Calculated properties

Calculations on interstitial H near the interface of SiO₂ with the ±c faces of 4H-SiC (4.1 Å into the amorphous SiO2 from interface 2, the C face, (000-1), of 4H-SiC against SiO2, bonded to 1 O at charge +1, bonded to 1 Si at charge -1) with TASK (remark: one site in one model; shallow levels aren't counted) yield a favored charge state with the Fermi energy at the 4H-SiC VBM of 1 e and a q at EF = E_CBM (4H-SiC) of -1 e.